MoReS$_{4}$ (space group Cm) by LDA (remark: doubtful: it includes the strain energy of another functional's geometry) => formation energy -0.79 eV/atom